Computed values

crystal, case, functional, remark, result
HCl adsorbed on amorphous Al₂O₃ with 7.2 F per nm², 0.90 intact molecules per nm², ωB97M-V//r2SCAN+rVV10, "not checked against measurements; one small patch, and a learned potential made the glass; the surface is metastable, as it has a lower form; a bond of the surface opens", adsorption energy (negative if bound) -0.59 eV
"HBr adsorbed on hydroxylated rutile SnO₂(110), with 4.7 terminal OH and 4.7 bridging OH per nm²", 0.78 intact molecules per nm², r2SCAN+rVV10, "not checked against measurements; depends on the slab's thickness; at best metastable, as a reacted form is lower in r2SCAN+rVV10", adsorption energy (negative if bound) -0.31 eV
"1,3-dimethylimidazol-2-ylidene adsorbed on diamond(100)-(2×1), with one H on each dimer atom", "coverage 0.99 per nm², intact", RPBE-D3//r2SCAN+rVV10, not checked against measurements, adsorption energy (negative if bound) -0.47 eV
Ni(iPr-dad)2 adsorbed on Ni/Si-terminated NiSi(111) precovered with 13.0 Si per nm², "1.54 nm² cell, iPr-dad: 1,4-diisopropyl-1,4-diazabutadiene", r2SCAN+rVV10//rev-vdW-DF2, the same calculation in rev-vdW-DF2 missed its lab check on clean surfaces; the search may have missed a lower arrangement of the layer, adsorption energy E_ads (negative = bound) -1.15 eV
"AlCl3 adsorbed on Ge(100)-(2×1), with one H on each dimer atom", "coverage 0.78 per nm², intact", RPA+rSE@PBEsol//r2SCAN+rVV10, "not checked against measurements; counts from the monomer, though the vapour can be largely dimers", adsorption energy (negative if bound) -0.90 eV
AlH3(N(CH3)3) adsorbed on Al-terminated RuAl(100) precovered with 22.3 Ru per nm², slab cell with a surface area of 1.07 nm², RPBE//rev-vdW-DF2, the same calculation in rev-vdW-DF2 missed its lab check on clean surfaces; a bond is so stretched that an adsorbate may be little more than its pieces; the program warned about an electronic state; a pose with a barely broken bond is lower; an adsorbed state may be short-lived; it may split as it lands; the layer is metastable, adsorption energy E_ads (negative = bound) -4.48 eV; change in adsorption energy relative to the clean surface (positive = weaker binding) -3.20 eV
CH₂CHCHO/Ru(0001), -, rev-vdW-DF2, this method missed its lab check, "adsorption energy E_ads (negative = bound) -2.44 eV; reaction energy to form it from the gases CH₄, H₂O and H₂ 2.15 eV"
SiH₃(NiPr₂) on fluorinated m-HfO₂(001) (7.6 bridging F/nm²), 0.95 intact molecules per nm², r2SCAN+rVV10, "not checked against measurements; one of several forms of this termination; the surface is metastable, as it has a lower form", adsorption energy (negative if bound) -0.98 eV
Mo((CH3)3CN)2(N(CH3)2)2 adsorbed on Mo(110) precovered with 4.6 O per nm², slab cell with a surface area of 1.75 nm², rev-vdW-DF2, this method missed its lab check on clean surfaces, adsorption energy E_ads (negative = bound) -4.09 eV; change in adsorption energy relative to the clean surface (positive = weaker binding) 0.59 eV
surface-bound HI on silicon-terminated NiSi₂(111), -, r2SCAN+rVV10//rev-vdW-DF2, "the same calculation in rev-vdW-DF2 missed its lab check; some starts fell apart, so it may be short-lived", adsorption energy E_ads (negative = bound) -0.27 eV
NEtMe2 adsorbed on bare Cu(111), "coverage 1.14 per nm², intact", vdW-DF2, the same calculation in r2SCAN+rVV10 missed its lab check, adsorption energy (negative if bound) -0.59 eV
benzaldehyde adsorbed on amorphous SiO2 with 4.1 Si-CH3 per nm², "coverage 0.69 per nm², intact", r2SCAN+rVV10, "not checked against measurements; one small patch, and a learned potential made the glass; at best metastable, as a reacted form is lower in r2SCAN+rVV10", adsorption energy (negative if bound) -0.75 eV
"acetylacetone (enol) adsorbed on Si(100)-(2×1), with one F on each dimer atom", 0.85 intact molecules per nm², ωB97M-V//r2SCAN+rVV10, not checked against measurements, adsorption energy (negative if bound) -0.88 eV
CoH(PF₃)₄ on Co/Si-terminated CoSi(100) in the presence of preadsorbed silicon (15.4 × 10¹⁴ atoms/cm²), slab cell with a surface area of 1.56 nm², rev-vdW-DF2, this method missed its lab check on clean surfaces; the layer is metastable, adsorption energy E_ads (negative = bound) -0.67 eV; change in adsorption energy relative to the clean surface (positive = weaker binding) 0.05 eV
RuCp2 adsorbed on β-Si3N4(0001) with 6.0 F and 6.0 NH per nm², 0.67 intact molecules per nm², RPA@PBEsol//r2SCAN+rVV10, not checked against measurements, adsorption energy (negative if bound) -0.35 eV
BuOH adsorbed on bare TiN(100), 0.86 intact molecules per nm², vdW-DF2, the same calculation in r2SCAN+rVV10 missed its lab check, adsorption energy (negative if bound) -0.87 eV
Si3H8 adsorbed on Si-terminated ZrSi2(021) (axes c < a < b), -, rev-vdW-DF2, "this method missed its lab check; a pose with a barely broken bond is lower; some starts fell apart, so it may be short-lived", adsorption energy E_ads (negative = bound) -0.81 eV; formation energy relative to SiH₄(g) and H₂(g) -0.65 eV
SiMe3(OH) adsorbed on bare W(110), 0.88 intact molecules per nm², rev-vdW-DF2, the same calculation in r2SCAN+rVV10 missed its lab check, adsorption energy (negative if bound) -1.06 eV
"Ti(OiPr)4 adsorbed on fluorinated β-Ga2O3(010), with 2.9 terminal F and 8.7 bridging F per nm²", "coverage 0.49 per nm², intact", rev-vdW-DF2//r2SCAN+rVV10, "not checked against measurements; the surface is metastable, as it has a lower form", adsorption energy (negative if bound) -2.78 eV
HI adsorbed on I-precovered (7.2 nm⁻²) Si-terminated CoSi₂(111), slab cell with a surface area of 1.12 nm², RPBE//rev-vdW-DF2, the same calculation in rev-vdW-DF2 missed its lab check on clean surfaces, adsorption energy E_ads (negative = bound) 0.20 eV
AlCl₃ on hydroxylated monoclinic ZrO₂(001) with 7.5 bridging OH per nm², 0.93 intact molecules per nm², RPBE-D3//r2SCAN+rVV10, "not checked against measurements; counts from the monomer, though the vapour can be largely dimers", adsorption energy (negative if bound) -2.10 eV
adsorbed WOCl₄ on an unsupported MoS₂ monolayer, 0.72 intact molecules per nm², ωB97M-V//r2SCAN+rVV10, not checked against measurements, adsorption energy (negative if bound) -0.65 eV
NH₃ adsorbed on Rh(111) with a precoverage of 3.0 CH₂CHCH₂ nm⁻², slab cell with a surface area of 1.01 nm², r2SCAN+rVV10//rev-vdW-DF2, the same calculation in rev-vdW-DF2 missed its lab check on clean surfaces; the slab's lower magnetic state isn't used, adsorption energy E_ads (negative = bound) -0.94 eV; change in adsorption energy relative to the clean surface (positive = weaker binding) 0.32 eV
Zn(C₂H₅)(acac)/Co(0001), acac: acetylacetonate, RPBE//rev-vdW-DF2, "the same calculation in rev-vdW-DF2 missed its lab check; a bond is so stretched that an adsorbate may be little more than its pieces; some starts fell apart, so it may be short-lived", "adsorption energy E_ads (negative = bound) 0.71 eV; formation energy referenced to solid Zn and gas-phase CH₄, H₂O and H₂ 8.50 eV"
"benzotriazole adsorbed on bare θ-TaN(0001), ending in Ta", 1.12 intact molecules per nm², rev-vdW-DF2, "the same calculation in r2SCAN+rVV10 missed its lab check; the surface is metastable, as it has a lower form", adsorption energy (negative if bound) -4.88 eV
C2H2 adsorbed on Al/Ni-terminated NiAl(110), -, optB88-vdW//rev-vdW-DF2, the same calculation in rev-vdW-DF2 missed its lab check, adsorption energy E_ads (negative = bound) -2.06 eV; formation energy relative to CH₄(g) and H₂(g) 2.37 eV
NH₃ adsorbed on chlorinated rutile TiO₂(110) with 2.6 terminal and 2.6 bridging Cl per nm², 0.87 intact molecules per nm², RPA@PBEsol//r2SCAN+rVV10, not checked against measurements; depends on the slab's thickness, adsorption energy (negative if bound) -1.46 eV
SiCl₄ on GaN(10-10) with every top Ga capped by one OH and every top N capped by one H, 1.01 intact molecules per nm², r2SCAN+rVV10, "not checked against measurements; at best metastable, as a reacted form is lower in r2SCAN+rVV10", adsorption energy (negative if bound) -0.74 eV
CH3I adsorbed on Al/Rh-terminated RhAl(110), -, optB88-vdW//rev-vdW-DF2, the same calculation in rev-vdW-DF2 missed its lab check, "adsorption energy E_ads (negative = bound) -0.92 eV; reaction energy to form it from the gases CH₄, HI and H₂ -0.28 eV"
adsorbed AlCl₃ on bare Pt(111), 0.94 intact molecules per nm², rev-vdW-DF2, "the same calculation in r2SCAN+rVV10 missed its lab check; counts from the monomer, though the vapour can be largely dimers", adsorption energy (negative if bound) -1.79 eV
EtSH adsorbed on a free monolayer of WS2, 0.72 intact molecules per nm², HSE06-D3//r2SCAN+rVV10, not checked against measurements, adsorption energy (negative if bound) -0.50 eV
CO₂ on Ir(111) with 5.8 preadsorbed O atoms per nm², slab cell with a surface area of 1.03 nm², optB88-vdW//rev-vdW-DF2, the same calculation in rev-vdW-DF2 missed its lab check on clean surfaces, adsorption energy E_ads (negative = bound) -0.31 eV; change in adsorption energy relative to the clean surface (positive = weaker binding) -0.09 eV